First-principles data

crystal & space group & system & method & result \\
\hline
HfRhPdAg & Pmmm & - & PET-OMAD-S (machine-learned potential) & compression modulus 178 GPa \\
ordered CsAuTe$_{0.5}$Se$_{0.5}$ & Amm2 & 1/1 superlattice & PET-OMAD-S (machine-learned potential) & volume 38 Å^3/atom \\